Relaxed structures from a DFT study of these cases:
- C on O's site with added H near the interface of amorphous SiO2 on amorphous InGaZnO4 (model 2)
- C on O's site near the interface of amorphous SiO2 on amorphous InGaZnO4 (model 2)

They can include metastable forms and reference structures, such as a clean host or a free molecule. Learned potentials proposed many of the starting structures, and made any amorphous part.

A periodic cell (CGa20HIn20O149Si35Zn20, charge +3), relaxed in HSE06:
246
Lattice="11 0 0 0 11 0 0 0 26.7144" pbc="T T T"
O 7.006 1.513 0.136
In 8.422 5.84 0.076
Zn 9.059 1.156 0.161
Zn 10.773 3.54 0.528
O 7.23 4.007 0.579
O 6.682 6.945 0.69
Zn 5.89 0.186 0.843
O 6.778 9.492 0.877
O 9.763 10.522 0.923
Ga 2.57 10.504 1.009
Zn 2.76 7.587 1.1
O 9.768 7.776 1.193
Zn 2.424 2.507 1.667
O 3.967 6.263 1.71
O 4.27 10.957 1.749
O 9.632 2.409 1.806
O 1.536 9.123 1.764
O 1.085 4.036 1.962
O 1.679 0.803 2.116
O 9.117 5.323 2.062
In 8.504 9.166 2.139
Zn 10.745 6.561 2.29
Zn 10.625 0.64 2.356
In 7.935 3.417 2.53
In 5.763 6.608 2.556
O 3.522 3.255 3.024
O 1.48 6.775 3.023
In 2.845 5.19 3.114
O 6.68 1.953 3.321
O 7.49 7.603 3.403
Ga 4.62 10.188 3.41
O 9.01 10.675 3.483
In 0.04 3.423 3.62
O 6.805 5.033 3.629
Ga 1.719 8.544 3.564
O 3.6 8.677 3.746
Ga 8.526 5.963 3.774
O 6.401 10.117 3.808
Zn 4.881 2.299 3.97
Zn 1.978 0.694 4.188
O 0.215 1.507 4.226
Ga 7.478 0.576 4.262
O 9.209 3.993 4.346
O 4.478 6.154 4.434
O 10.052 6.745 4.406
O 3.924 0.529 4.469
O 1.031 9.875 4.646
O 1.564 4.483 5.021
Zn 6.969 8.611 5.111
Zn 10.153 10.97 5.098
Ga 5.811 5.073 5.308
Ga 3.774 7.6 5.46
O 8.635 1.213 5.58
O 4.67 3.539 5.593
O 1.844 7.643 5.667
In 0.352 6.13 5.88
Ga 2.833 3.423 5.976
O 5.072 8.886 6.003
O 6.747 6.682 6.14
O 8.369 9.463 6.203
O 6.155 0.873 6.323
O 2.439 1.625 6.273
In 9.058 3.113 6.303
O 7.136 4.175 6.416
Ga 1.197 9.336 6.506
In 4.35 10.922 6.487
O 0.022 10.812 6.882
O 9.697 5.192 6.977
O 4.045 6.566 7.097
Zn 7.849 0.266 7.208
Zn 6.176 2.621 7.184
Ga 0.922 1.328 7.334
O 10.875 2.815 7.341
Ga 7.905 5.756 7.251
O 2.77 9.793 7.351
Zn 5.631 7.659 7.507
Ga 9.221 8.808 7.646
O 2.803 3.853 7.769
O 0.037 8.375 7.768
O 8.087 2.149 8.105
Ga 2.98 5.639 8.194
O 1.152 6.004 8.253
Zn 0.033 4.382 8.419
O 8.537 7.263 8.375
O 4.5 0.492 8.688
Zn 3.378 2.205 8.723
O 8.451 10.045 8.866
O 1.683 1.162 9.033
O 5.44 2.978 8.96
O 7.085 5.42 8.983
O 5.485 8.675 9.079
Ga 0.71 7.59 9.348
In 3.61 9.637 9.251
Ga 8.666 2.611 9.749
Ga 5.662 4.606 9.738
O 3.925 5.39 9.812
O 9.438 4.355 9.933
Ga 8.643 6.121 9.868
O 2.51 7.826 9.893
Zn 9.849 10.646 10.082
O 10.074 1.534 10.255
In 7.063 9.077 10.271
In 5.394 1.353 10.415
O 1.235 3.773 10.381
Ga 0.876 1.935 10.452
O 10.482 6.731 10.537
O 0.157 9.265 10.684
O 3.669 2.474 10.881
Ga 3.013 4.135 10.951
O 7.456 2.098 11.13
O 3.426 10.444 11.193
Zn 10.883 4.828 11.31
O 7.9 7.202 11.25
Ga 3.387 7.118 11.425
O 6.121 10.642 11.437
O 5.942 4.642 11.554
O 8.648 9.892 11.603
O 5.149 7.747 11.799
In 9.748 8.185 11.998
In 1.572 10.107 11.976
O 1.029 1.167 12.11
O 2.86 5.477 12.179
In 7.796 0.476 12.594
Zn 6.818 3.345 12.637
In 6.466 6.313 12.643
O 2.691 8.293 12.733
In 4.606 9.577 12.701
C 10.69 5.093 13.237
H 9.798 5.71 13.358
O 6.402 1.723 13.576
O 7.754 4.76 13.677
O 0.616 9.435 13.737
In 0.361 2.023 13.861
O 10.229 3.815 13.948
O 0.684 5.726 13.924
O 9.33 7.623 13.918
O 9.45 0.674 14.027
Zn 1.212 7.596 13.992
O 4.832 5.974 14.124
In 2.795 5.24 14.287
O 5.334 10.516 14.313
O 2.051 3.291 14.571
O 6.807 7.409 14.615
Si 5.528 1.028 14.794
Si 8.822 4.242 14.79
O 1.352 0.696 14.963
O 4.11 1.76 14.963
O 8.107 9.665 15.014
Si 8.289 8.05 15.062
Si 0.955 10.185 15.188
Si 5.385 6.915 15.322
O 8.237 2.912 15.434
Si 9.247 10.761 15.4
O 2.3 6.894 15.498
O 4.506 8.235 15.577
Si 3.065 2.701 15.714
O 9.359 5.241 15.913
O 2.168 9.445 15.925
O 10.548 9.979 15.942
O 3.853 4.122 16.117
O 6.34 1.285 16.179
Si 3.027 8.129 16.264
O 8.812 0.669 16.631
Si 7.779 1.889 16.612
O 8.526 7.526 16.567
O 5.476 6.068 16.678
O 2.414 2.164 17.044
Si 9.035 6.126 17.246
Si 4.695 4.814 17.361
O 3.194 7.935 17.82
O 7.968 2.616 18.017
O 5.787 3.833 17.982
O 7.927 5.321 18.088
O 10.293 6.405 18.189
O 0.48 0.91 18.277
Si 1.763 1.901 18.487
O 3.684 5.218 18.524
Si 7.278 3.938 18.629
O 1.265 3.289 19.13
O 9.892 9.868 19.3
O 2.892 1.201 19.414
O 1.174 7.679 19.446
Si 2.723 8.098 19.359
Si 10.769 0.217 19.564
Si 10.893 6.729 19.676
O 3.08 9.591 19.785
Si 3.811 5.538 20.13
O 7.357 3.857 20.22
O 9.797 1.266 20.331
O 3.554 7.109 20.306
O 0.241 5.325 20.411
Si 2.601 10.972 20.442
Si 1.251 4.059 20.559
O 9.844 7.587 20.563
O 1 10.901 20.586
O 5.276 5.258 20.661
Si 9.336 9.116 20.662
O 2.723 4.637 20.886
O 7.737 9.142 20.962
Si 6.447 4.467 21.416
O 0.934 2.964 21.707
Si 9.339 0.726 21.796
O 3.305 0.219 21.856
O 7.727 0.633 21.908
O 9.851 10.143 21.853
O 5.599 10.005 22.174
Si 7.198 10.102 22.182
O 5.807 3.253 22.258
O 7.262 5.498 22.311
O 9.999 1.66 22.924
Si 4.413 10.783 22.938
Si 0.448 2.358 23.122
O 8.754 7.457 23.338
O 9.589 5.05 23.391
Si 8.226 5.932 23.527
O 5.053 1.091 23.64
Si 5.348 2.671 23.669
O 7.775 9.784 23.671
O 1.356 1.287 23.967
O 3.772 9.855 24.091
O 3.957 3.368 24.178
O 0.484 3.553 24.191
O 0.927 6.062 24.235
Si 8.816 8.726 24.334
Si 10.764 4.954 24.462
O 3.248 7.326 24.719
O 6.499 2.989 24.774
O 10.264 9.219 24.775
O 7.561 5.709 24.95
Si 3.98 8.698 25.191
Si 2.071 6.39 25.32
O 5.57 8.429 25.365
Si 1.197 1.302 25.588
Si 3.462 3.545 25.694
O 8.136 8.261 25.762
O 2.748 4.98 25.881
O 10.243 4.959 26.023
O 10.785 1.866 26.148
O 2.382 2.376 26.226
O 1.508 10.844 26.212
Si 6.375 2.981 26.384
O 1.346 7.183 26.535
Si 6.7 8.286 26.481
O 4.753 3.204 26.671
In 0.01 9.023 26.664
O 3.496 9.109 26.678

A periodic cell (CGa20HIn20O149Si35Zn20, charge +2, net moment 1 μB), relaxed in HSE06:
246
Lattice="11 0 0 0 11 0 0 0 26.7144" pbc="T T T"
In 8.369 5.676 0.053
In 0.022 9.011 0.06
O 3.559 9.04 0.118
Zn 9.039 1.121 0.209
O 6.986 1.39 0.151
O 7.253 3.875 0.541
Zn 10.752 3.482 0.594
O 6.744 6.846 0.748
Zn 5.888 0.065 0.887
O 6.825 9.405 0.925
O 9.768 10.523 0.994
Ga 2.579 10.496 1.086
Zn 2.724 7.553 1.208
O 9.814 7.824 1.341
Zn 2.389 2.545 1.714
O 4.003 6.248 1.745
O 9.566 2.381 1.793
O 1.507 9.143 1.812
O 4.263 10.987 1.797
O 1.035 4.06 2.014
O 1.665 0.83 2.148
O 9.083 5.306 2.078
In 8.534 9.191 2.248
Zn 10.761 6.499 2.301
Zn 10.598 0.7 2.409
In 7.931 3.41 2.581
In 5.78 6.632 2.606
O 1.511 6.797 2.994
O 3.486 3.296 3.067
In 2.878 5.239 3.191
O 6.641 2.007 3.396
O 7.495 7.621 3.474
Ga 4.587 10.233 3.468
Ga 1.659 8.563 3.621
O 8.953 10.752 3.55
O 6.798 5.055 3.676
In 0.082 3.544 3.758
Ga 8.532 5.969 3.806
O 3.55 8.733 3.766
O 6.372 10.156 3.824
Zn 4.849 2.373 4.03
Zn 1.944 0.763 4.204
O 0.198 1.594 4.256
Ga 7.401 0.634 4.38
O 9.192 4.011 4.39
O 10.082 6.704 4.444
O 3.876 0.599 4.49
O 4.486 6.228 4.462
O 0.958 9.955 4.631
Zn 10.123 0.059 5.127
O 1.542 4.593 5.102
Zn 6.922 8.654 5.149
Ga 5.8 5.138 5.359
Ga 3.739 7.688 5.466
O 1.797 7.736 5.616
O 8.629 1.269 5.652
O 4.631 3.629 5.653
In 0.308 6.247 6.047
O 5.04 8.973 6.013
Ga 2.806 3.57 6.09
O 6.712 6.735 6.219
O 8.313 9.493 6.24
O 6.155 0.947 6.261
O 2.401 1.774 6.319
In 9.037 3.163 6.375
O 7.119 4.226 6.441
In 4.317 0.042 6.492
Ga 1.138 9.434 6.481
O 10.998 10.91 6.906
O 9.658 5.197 7.076
O 3.963 6.653 7.066
Zn 6.128 2.691 7.229
Zn 7.807 0.295 7.259
Ga 7.864 5.786 7.322
O 2.716 9.909 7.293
Ga 0.902 1.412 7.374
O 10.83 2.885 7.486
Zn 5.548 7.717 7.524
O 10.97 8.392 7.653
Ga 9.134 8.826 7.695
O 2.732 4.055 7.87
O 7.992 2.185 8.124
Ga 2.958 5.852 8.322
O 1.086 6.111 8.274
O 8.618 7.226 8.443
Zn 0.047 4.461 8.543
O 4.434 0.668 8.598
Zn 3.286 2.437 8.81
O 8.313 10.04 8.89
O 5.403 3.135 8.986
O 7.049 5.428 9.036
O 1.644 1.28 9.075
O 5.401 8.739 9.079
In 3.572 9.792 9.186
Ga 0.702 7.793 9.321
O 2.531 7.937 9.7
Ga 8.497 2.608 9.791
O 4.058 5.793 9.83
Ga 5.572 4.719 9.882
Ga 8.564 6.083 9.931
O 9.919 1.528 10.238
O 9.276 4.321 10.207
Zn 9.667 10.629 10.153
In 5.269 1.472 10.385
In 6.914 9.048 10.389
Ga 0.71 1.901 10.476
O 0.07 9.27 10.482
O 10.682 6.582 10.551
O 3.632 2.717 10.79
O 0.964 3.735 10.796
O 7.273 2.169 11.142
Ga 3.663 7.164 11.149
O 3.344 10.618 11.069
O 8.007 7.263 11.225
O 5.923 10.733 11.337
Ga 2.666 3.972 11.622
O 5.97 4.87 11.689
O 8.47 9.934 11.665
Zn 10.332 4.061 11.85
In 1.505 10.075 11.797
C 10.786 6.547 11.891
O 5.32 7.946 11.851
O 0.838 1.072 12.099
O 2.936 5.738 12.224
H 9.976 5.912 12.326
O 2.75 8.339 12.399
In 9.541 8.407 12.47
In 7.37 0.495 12.625
Zn 6.881 3.489 12.653
In 4.352 9.76 12.743
In 6.682 6.504 12.767
Zn 1.39 7.096 13.07
O 2.558 3.473 13.389
O 8.141 4.723 13.523
O 0.3 9.076 13.464
O 6.092 2.03 13.58
O 10.364 3.442 13.666
O 2.348 10.639 13.85
O 8.888 0.715 13.902
In 1.06 2.033 13.894
O 8.214 7.535 13.893
O 5.598 10.639 14.136
In 3.391 5.134 14.27
O 5.254 6.237 14.379
Si 9.167 4.075 14.629
Si 1.114 9.951 14.606
Si 5.531 1.125 14.813
O 2.065 6.601 14.989
O 0.094 0.135 15.069
Si 9.453 0.007 15.199
O 4.058 1.596 15.258
O 8.977 9.473 15.308
Si 8.15 8.107 15.423
O 8.325 3.013 15.493
O 3.996 8.234 15.574
O 1.599 2.58 15.729
O 9.834 5.074 15.732
Si 5.273 7.248 15.687
O 6.567 8.183 15.746
O 1.467 9.021 15.855
Si 2.491 7.797 16.043
O 6.51 1.236 16.098
Si 3.106 2.502 16.186
O 3.831 4.061 16.165
O 9.061 0.727 16.569
Si 7.926 1.866 16.564
O 8.811 7.241 16.578
O 5.098 6.252 16.938
Si 9.391 5.836 17.114
Si 4.648 4.787 17.442
O 2.554 7.463 17.599
O 3.134 2.012 17.695
O 5.923 3.92 17.809
O 8.248 5.04 17.912
O 7.935 2.422 18.064
O 10.565 6.163 18.159
O 0.746 0.81 18.425
Si 7.371 3.847 18.543
O 3.667 4.855 18.685
Si 2.009 1.788 18.832
Si 2.579 7.915 19.167
O 1.402 3.202 19.304
O 9.877 9.791 19.251
O 2.98 9.459 19.385
Si 10.865 0.058 19.579
Si 10.861 6.551 19.72
O 1.138 7.526 19.746
O 2.908 1.07 19.968
O 3.658 7.071 19.996
O 7.311 3.898 20.135
Si 3.795 5.485 20.186
O 9.944 1.14 20.374
O 9.699 7.439 20.42
O 0.115 5.159 20.517
Si 2.578 10.582 20.498
Si 9.306 9.001 20.596
O 0.983 10.497 20.618
Si 1.255 4.016 20.695
O 5.236 5.278 20.802
O 2.638 4.785 21.05
O 7.721 9.056 20.959
Si 6.473 4.462 21.402
Si 9.416 0.586 21.812
O 0.997 2.896 21.824
O 9.846 9.977 21.83
O 7.799 0.531 21.923
O 3.234 10.419 21.933
O 7.367 5.468 22.25
Si 7.277 10.001 22.231
O 5.872 3.245 22.265
O 5.69 9.86 22.316
O 10.066 1.505 22.962
Si 4.425 10.578 22.989
Si 0.478 2.263 23.206
O 4.862 1.083 23.355
O 9.632 4.962 23.422
O 8.844 7.374 23.382
Si 8.276 5.858 23.519
Si 5.307 2.6 23.611
O 7.876 9.702 23.717
O 1.409 1.214 24.039
O 3.963 3.337 24.192
O 0.478 3.461 24.274
O 0.955 5.984 24.301
O 3.927 9.876 24.346
Si 8.896 8.635 24.392
Si 10.788 4.881 24.515
O 6.455 2.764 24.757
O 3.24 7.32 24.801
O 7.543 5.6 24.904
O 10.328 9.143 24.857
Si 4.033 8.629 25.348
Si 2.083 6.352 25.395
O 5.61 8.28 25.464
Si 1.231 1.252 25.659
Si 3.482 3.505 25.717
O 8.193 8.138 25.802
O 2.789 4.944 25.927
O 10.236 4.9 26.064
O 10.812 1.801 26.21
O 2.397 2.353 26.271
O 1.56 10.795 26.267
Si 6.369 2.845 26.372
Si 6.771 8.188 26.548
O 1.344 7.122 26.61
O 4.771 3.144 26.681

A periodic cell (CGa20HIn20O149Si35Zn20, charge +1), relaxed in HSE06:
246
Lattice="11 0 0 0 11 0 0 0 26.7144" pbc="T T T"
O 6.972 1.377 0.142
In 8.358 5.665 0.06
In 0.02 9.011 0.084
O 3.55 9.049 0.125
Zn 9.03 1.115 0.215
O 7.244 3.866 0.537
Zn 10.729 3.481 0.62
O 6.738 6.846 0.746
Zn 5.889 0.066 0.924
O 6.832 9.407 0.933
O 9.767 10.524 1.001
Ga 2.567 10.509 1.106
Zn 2.717 7.56 1.232
O 9.81 7.828 1.362
Zn 2.361 2.557 1.733
O 4.008 6.254 1.743
O 9.529 2.367 1.771
O 1.496 9.154 1.823
O 4.255 10.993 1.809
O 1.005 4.059 2.035
O 9.071 5.303 2.075
O 1.656 0.839 2.162
Zn 10.755 6.498 2.327
In 8.535 9.2 2.273
Zn 10.58 0.719 2.432
In 7.924 3.405 2.595
In 5.78 6.636 2.612
O 3.504 3.319 3.03
O 1.522 6.808 2.973
In 2.888 5.253 3.212
O 6.628 2.003 3.399
O 7.5 7.618 3.482
Ga 4.579 10.242 3.486
Ga 1.65 8.568 3.64
O 8.946 10.775 3.556
O 6.791 5.055 3.674
In 0.102 3.582 3.822
Ga 8.532 5.957 3.818
O 3.545 8.742 3.76
O 6.369 10.163 3.813
Zn 4.833 2.384 4.031
Zn 1.931 0.784 4.243
O 0.181 1.613 4.25
Ga 7.384 0.642 4.413
O 9.18 4.014 4.39
O 10.103 6.672 4.436
O 3.872 0.609 4.505
O 4.484 6.244 4.455
O 0.941 9.974 4.637
Zn 10.111 0.073 5.148
O 1.562 4.616 5.11
Zn 6.91 8.659 5.15
Ga 5.784 5.14 5.36
Ga 3.731 7.7 5.469
O 4.614 3.638 5.632
O 1.794 7.756 5.588
O 8.63 1.294 5.661
O 5.037 8.988 6.004
Ga 2.803 3.587 6.13
In 0.294 6.281 6.103
O 6.683 6.729 6.213
O 8.322 9.521 6.187
O 6.165 0.949 6.257
O 2.378 1.787 6.305
In 9.037 3.188 6.397
O 7.099 4.224 6.432
In 4.317 0.051 6.513
Ga 1.123 9.449 6.486
O 0 10.931 6.928
O 9.615 5.231 7.081
O 3.949 6.662 7.055
Zn 6.146 2.692 7.238
Zn 7.828 0.332 7.283
Ga 7.824 5.785 7.341
O 2.71 9.9 7.292
Ga 0.897 1.444 7.405
O 10.856 2.942 7.455
Zn 5.535 7.72 7.522
O 10.935 8.346 7.578
Ga 9.107 8.831 7.652
O 2.796 4.072 7.898
O 8.015 2.213 8.146
O 1.068 6.082 8.218
Ga 2.953 5.89 8.349
O 8.492 7.285 8.412
O 4.439 0.644 8.6
Zn 10.941 4.49 8.624
O 8.31 10.061 8.85
Zn 3.305 2.455 8.863
O 5.411 3.125 8.98
O 1.661 1.324 9.09
O 7.138 5.339 9.069
O 5.392 8.733 9.077
In 3.553 9.76 9.191
Ga 0.667 7.769 9.3
O 2.533 7.833 9.621
Ga 8.58 2.646 9.81
O 4.115 5.79 9.818
Ga 5.617 4.705 9.892
Ga 8.651 6.129 9.917
Zn 9.703 10.601 10.103
O 9.959 1.494 10.188
O 9.416 4.325 10.152
O 0.181 9.344 10.325
In 5.349 1.448 10.353
O 10.55 6.644 10.417
In 6.932 9.029 10.364
Ga 0.713 1.907 10.514
O 3.717 2.652 10.836
O 1.075 3.714 10.818
O 7.332 2.172 11.135
Ga 3.655 7.136 11.138
O 3.343 10.557 11.072
O 7.893 7.245 11.187
O 5.961 10.713 11.32
O 8.525 9.904 11.63
Ga 2.76 3.91 11.653
O 5.947 4.831 11.713
In 1.484 10.051 11.794
Zn 10.627 4.426 11.909
C 10.649 6.556 11.883
O 5.263 7.942 11.88
O 0.867 1.064 12.13
O 2.982 5.69 12.22
H 9.709 6.092 12.254
O 2.668 8.27 12.348
In 9.521 8.346 12.496
In 7.424 0.47 12.589
Zn 6.925 3.474 12.652
In 6.64 6.498 12.758
In 4.315 9.725 12.763
Zn 1.324 6.984 12.959
O 2.575 3.457 13.428
O 0.285 9.129 13.442
O 6.144 1.993 13.565
O 8.108 4.753 13.56
O 10.369 3.494 13.652
O 8.916 0.687 13.902
In 0.996 2.083 13.899
O 8.107 7.585 13.913
O 2.417 10.555 13.86
O 5.602 10.608 14.127
In 3.394 5.146 14.271
O 5.252 6.246 14.411
Si 9.169 4.097 14.617
Si 1.135 9.935 14.59
Si 5.564 1.095 14.792
O 2.037 6.575 14.974
O 0.132 0.136 15.072
Si 9.49 10.991 15.201
O 4.101 1.593 15.252
Si 8.102 8.129 15.446
O 8.981 9.469 15.352
O 8.355 3.011 15.486
O 3.961 8.22 15.585
O 1.608 2.542 15.739
O 9.831 5.087 15.738
Si 5.253 7.258 15.715
O 6.528 8.216 15.825
O 1.427 8.992 15.851
Si 2.45 7.768 16.024
O 6.548 1.206 16.078
Si 3.124 2.482 16.166
O 3.829 4.052 16.165
Si 7.955 1.857 16.544
O 9.107 0.736 16.565
O 8.766 7.235 16.583
O 5.076 6.253 16.964
Si 9.376 5.844 17.111
Si 4.647 4.773 17.436
O 2.513 7.432 17.588
O 3.152 1.994 17.682
O 5.932 3.912 17.786
O 8.258 5.032 17.931
O 7.941 2.411 18.05
O 10.552 6.184 18.156
O 0.757 0.799 18.423
Si 7.372 3.832 18.53
O 3.683 4.817 18.697
Si 2.027 1.776 18.816
Si 2.569 7.897 19.146
O 1.419 3.186 19.301
O 9.884 9.784 19.258
O 2.971 9.442 19.365
Si 10.874 0.052 19.576
Si 10.857 6.545 19.717
O 1.14 7.513 19.761
O 2.922 1.052 19.955
O 3.66 7.059 19.969
O 7.287 3.877 20.125
Si 3.799 5.477 20.182
O 9.953 1.134 20.372
O 9.704 7.434 20.435
O 0.112 5.142 20.499
Si 2.586 10.565 20.484
Si 9.315 8.997 20.604
O 0.991 10.492 20.618
Si 1.259 4.007 20.685
O 5.233 5.287 20.822
O 2.635 4.788 21.047
O 7.73 9.054 20.97
Si 6.47 4.454 21.399
Si 9.425 0.585 21.811
O 1.003 2.89 21.82
O 9.855 9.977 21.835
O 7.808 0.53 21.924
O 3.25 10.393 21.914
O 7.382 5.448 22.243
Si 7.289 10.001 22.242
O 5.863 3.241 22.266
O 5.703 9.857 22.332
O 10.07 1.51 22.959
Si 4.424 10.569 22.988
Si 0.484 2.265 23.206
O 4.845 1.082 23.342
O 9.642 4.968 23.423
O 8.833 7.373 23.382
Si 8.279 5.851 23.518
Si 5.296 2.596 23.611
O 7.893 9.708 23.726
O 1.408 1.213 24.042
O 3.953 3.335 24.193
O 0.487 3.467 24.267
O 0.958 5.988 24.311
O 3.918 9.873 24.343
Si 8.901 8.627 24.402
Si 10.793 4.882 24.524
O 6.446 2.754 24.754
O 3.246 7.323 24.811
O 7.543 5.59 24.9
O 10.335 9.122 24.869
Si 2.086 6.357 25.407
Si 4.03 8.636 25.361
O 5.61 8.299 25.474
Si 1.224 1.257 25.666
Si 3.476 3.504 25.722
O 8.19 8.131 25.805
O 2.791 4.948 25.93
O 10.232 4.895 26.066
O 10.802 1.807 26.203
O 2.385 2.36 26.272
O 1.558 10.803 26.275
Si 6.362 2.835 26.372
O 1.346 7.128 26.617
Si 6.771 8.193 26.558
O 4.766 3.138 26.676

A periodic cell (CGa20HIn20O149Si35Zn20, charge +1), relaxed in HSE06:
246
Lattice="11 0 0 0 11 0 0 0 26.7144" pbc="T T T"
O 6.966 1.405 0.147
In 8.36 5.694 0.073
In 0 9.029 0.076
O 3.533 9.046 0.137
Zn 9.018 1.137 0.219
Zn 10.722 3.497 0.616
O 7.232 3.897 0.553
O 6.734 6.866 0.757
Zn 5.879 0.094 0.925
O 6.813 9.429 0.927
O 9.75 10.54 0.999
Ga 2.554 10.512 1.105
Zn 2.688 7.559 1.23
O 9.784 7.84 1.346
Zn 2.354 2.563 1.722
O 3.99 6.259 1.732
O 4.24 0.01 1.801
O 9.521 2.39 1.777
O 1.472 9.163 1.82
O 1.002 4.069 2.025
O 9.069 5.321 2.082
O 1.642 0.849 2.153
Zn 10.735 6.53 2.334
In 8.515 9.217 2.27
Zn 10.57 0.729 2.426
In 7.909 3.423 2.6
In 5.756 6.651 2.61
O 3.5 3.328 3.009
O 1.508 6.821 2.969
In 2.869 5.257 3.201
O 6.614 2.013 3.387
O 7.482 7.636 3.476
Ga 4.564 10.26 3.478
Ga 1.645 8.582 3.64
O 8.932 10.786 3.558
O 6.773 5.069 3.668
In 0.076 3.6 3.801
Ga 8.512 5.979 3.82
O 3.539 8.756 3.751
O 6.354 10.18 3.804
Zn 4.821 2.396 4.021
Zn 1.918 0.806 4.235
O 0.169 1.634 4.235
Ga 7.367 0.657 4.412
O 9.164 4.044 4.396
O 4.455 6.256 4.448
O 10.085 6.703 4.43
O 3.855 0.624 4.499
O 0.928 9.997 4.624
Zn 10.101 0.118 5.142
O 1.544 4.625 5.091
Zn 6.885 8.679 5.14
Ga 5.755 5.147 5.348
Ga 3.722 7.713 5.473
O 8.614 1.326 5.647
O 4.589 3.648 5.609
O 1.789 7.78 5.576
O 5.018 9.009 6.009
Ga 2.785 3.597 6.115
In 0.287 6.295 6.08
O 6.656 6.74 6.173
O 8.274 9.556 6.198
O 6.146 0.96 6.252
O 2.356 1.799 6.301
In 9.016 3.218 6.399
O 7.062 4.228 6.433
In 4.29 0.075 6.51
Ga 1.103 9.488 6.466
O 10.99 10.973 6.921
O 9.569 5.283 7.09
O 3.966 6.68 7.064
Zn 7.821 0.346 7.276
Zn 6.13 2.688 7.261
Ga 7.762 5.798 7.33
O 2.686 9.91 7.294
Ga 0.877 1.489 7.415
O 10.84 2.995 7.448
Zn 5.548 7.747 7.521
O 10.9 8.376 7.537
Ga 9.07 8.838 7.642
O 2.811 4.085 7.878
O 8.005 2.213 8.124
O 1.085 6.109 8.147
Ga 2.953 5.896 8.335
O 8.351 7.335 8.4
O 4.409 0.645 8.597
Zn 10.889 4.562 8.618
Zn 3.288 2.494 8.884
O 8.346 10.075 8.873
O 5.396 3.076 9.012
O 1.621 1.408 9.111
O 7.044 5.36 9.058
O 5.404 8.733 9.099
Ga 0.695 7.838 9.218
In 3.56 9.755 9.181
O 2.558 7.832 9.602
Ga 8.536 2.639 9.797
Ga 5.568 4.658 9.921
O 4.04 5.728 9.867
Ga 8.594 6.117 9.874
O 9.347 4.33 10.093
Zn 9.77 10.575 10.118
O 9.912 1.495 10.224
O 10.468 6.733 10.176
In 7.004 8.991 10.339
O 0.341 9.438 10.276
In 5.233 1.394 10.421
Ga 0.647 1.999 10.521
O 3.686 2.754 10.859
O 0.992 3.786 10.876
O 3.455 10.684 11.048
O 7.293 2.165 11.122
Ga 3.686 7.134 11.128
O 7.899 7.197 11.199
O 6.048 10.677 11.334
C 10.741 6.552 11.608
Ga 2.682 4.006 11.662
O 5.894 4.809 11.744
H 0.839 6.615 11.676
O 8.63 9.818 11.656
In 1.576 10.173 11.792
Zn 10.44 4.608 11.932
O 5.312 7.892 11.865
O 0.854 1.119 12.124
O 2.901 5.803 12.304
O 2.801 8.416 12.276
In 7.556 0.478 12.507
In 9.573 8.144 12.461
Zn 6.862 3.435 12.663
In 4.462 9.743 12.689
In 6.668 6.454 12.775
Zn 1.635 7.348 13.338
O 2.573 3.508 13.439
O 6.157 1.896 13.534
O 10.328 3.538 13.638
O 8.04 4.734 13.57
O 0.403 8.938 13.561
O 2.397 10.588 13.83
O 8.948 0.755 13.899
In 0.962 2.158 13.876
O 8.156 7.527 13.931
O 5.584 10.534 14.2
In 3.432 5.139 14.311
O 5.251 6.266 14.432
Si 9.131 4.109 14.618
Si 1.177 9.939 14.629
Si 5.579 1.042 14.793
O 0.124 0.105 15.041
O 2.137 6.63 15.116
Si 9.489 0.006 15.184
O 4.124 1.59 15.246
O 8.959 9.497 15.304
Si 8.158 8.118 15.444
O 8.327 3.02 15.489
O 1.614 2.517 15.722
O 9.806 5.09 15.742
O 4.049 8.261 15.701
Si 5.303 7.245 15.759
O 6.599 8.162 15.866
O 1.554 9.084 15.939
O 6.557 1.192 16.084
Si 3.129 2.454 16.158
O 3.834 4.031 16.188
Si 2.549 7.845 16.164
Si 7.956 1.859 16.547
O 9.122 0.75 16.555
O 8.884 7.289 16.598
O 5.106 6.214 16.983
Si 9.379 5.851 17.123
Si 4.635 4.753 17.471
O 3.132 1.968 17.677
O 2.567 7.472 17.707
O 5.895 3.88 17.877
O 8.2 5.071 17.896
O 7.955 2.431 18.047
O 10.548 6.127 18.197
O 0.742 0.777 18.43
Si 7.375 3.844 18.543
O 3.631 4.853 18.697
Si 2.006 1.764 18.812
O 1.392 3.177 19.289
Si 2.569 7.901 19.273
O 9.881 9.76 19.271
O 2.987 9.437 19.495
Si 10.856 0.041 19.589
Si 10.844 6.526 19.752
O 1.111 7.516 19.81
O 2.904 1.066 19.964
O 7.358 3.894 20.143
O 3.626 7.032 20.104
Si 3.784 5.44 20.211
O 9.918 1.12 20.367
O 9.674 7.412 20.446
O 0.121 5.131 20.54
Si 2.564 10.603 20.549
Si 9.29 8.979 20.612
Si 1.249 3.972 20.692
O 0.968 10.514 20.652
O 5.244 5.226 20.776
O 7.701 9.043 20.965
O 2.643 4.71 21.072
Si 6.492 4.445 21.399
Si 9.392 0.574 21.808
O 0.973 2.842 21.806
O 9.823 9.965 21.84
O 7.774 0.522 21.908
O 3.206 10.491 21.994
Si 7.25 9.996 22.23
O 5.894 3.228 22.266
O 7.347 5.476 22.26
O 5.66 9.863 22.313
O 10.033 1.496 22.96
Si 4.422 10.597 23.026
Si 0.45 2.248 23.204
O 4.897 1.087 23.401
O 9.616 4.979 23.418
O 8.823 7.391 23.384
Si 8.26 5.873 23.527
Si 5.322 2.615 23.625
O 7.849 9.71 23.717
O 1.38 1.208 24.043
O 3.967 3.349 24.185
O 0.457 3.467 24.244
O 0.941 5.988 24.3
Si 8.876 8.65 24.398
O 3.923 9.89 24.375
Si 10.773 4.885 24.512
O 6.467 2.806 24.766
O 3.221 7.337 24.804
O 7.537 5.619 24.916
O 10.307 9.158 24.863
Si 2.065 6.364 25.398
Si 4.015 8.637 25.374
O 5.591 8.285 25.481
Si 1.212 1.263 25.667
Si 3.471 3.514 25.71
O 8.173 8.156 25.804
O 2.778 4.955 25.914
O 10.219 4.9 26.057
O 10.796 1.82 26.208
O 2.382 2.366 26.255
O 1.545 10.808 26.274
Si 6.359 2.866 26.383
O 1.322 7.134 26.606
Si 6.756 8.208 26.562
O 4.758 3.154 26.672
